Simulation summary

Within r²SCAN+rVV10, Ba₅BiO₂Sb (space group P4/mmm) is found to have a magnitude of the Sb quadrupole coupling constant of 78.6 MHz, a frequency of the uppermost Sb NQR line of 23.6 MHz, an EFG Vzz (O) of -1.04 ×10²¹ V/m², an EFG asymmetry parameter η at the O site of 0.00, a magnitude of the O quadrupole coupling constant of 0.643 MHz and a frequency of the uppermost O NQR line of 0.193 MHz.

cesium nickel indium fluoride (CsNiInF₆) (space group Imma) was studied in r²SCAN+U, where its energy offset ΔE to the next same-spin valence band equals 0.06 eV.

Within r2SCAN, the Mn-Fe-Pt compound MnFe₂Pt (space group I4/mmm) is found to have an unscreened Drude plasma energy of 4.42 eV, a lowest bare plasma energy over all polarisations of 4.06 eV, a lowest plasmon energy ħω_pl of 11.18 eV, a percentage of solar radiation absorbed by an opaque slab of 42 %, a fraction of daylight transmitted by a 10-nm-thick film of 17 % and a hyperbolic spectral bandwidth Δ(ħω) of 0.00 eV.

the Mg-Zn-Al compound Mg₅Zn₂Al (space group P6₃/mmc) was studied in r2SCAN, where its average Mg Bader charge equals 1.40 e, its average Zn Bader charge equals -2.53 e and its average Al Bader charge equals -1.93 e.

the Sr-Ca-Pd compound Sr₃Ca₃Pd₄ (space group Amm2) was studied in r2SCAN, where its (ρλ)_max (worst transport axis) equals 66.8 ×10⁻¹⁶ Ω m².

the Ni-Rh-Ir compound Ni₃RhIr (space group P1̄) was studied in r2SCAN, where its size of the spin moment per nickel atom with spin-orbit interaction included equals 0.87 Bohr magnetons, its size of the spin moment per rhodium atom with spin-orbit interaction included equals 0.64 Bohr magnetons, its size of the spin moment per iridium atom with spin-orbit interaction included equals 0.52 Bohr magnetons and its total spin magnetization with SOC equals 3.55 μB per formula unit.

the Y-Co-Ru compound Y₂Co₃Ru (space group R3̄m) was studied in r2SCAN, where its optical absorption per unit volume of a small spherical particle in water between 400 and 700 nm equals 13 μm²/μm³ and its optical absorption per unit volume of a small spherical particle in water between 700 and 1350 nm equals 4.0 μm²/μm³.

Within r2SCAN, the Hf-Zr-Zn-Ga compound HfZrZn₂Ga₂ (space group P3̄m1) is found to have an average Hf Bader charge of 1.32 e, an average Zr Bader charge of 1.34 e, an average Zn Bader charge of -0.52 e and an average Ga Bader charge of -0.81 e.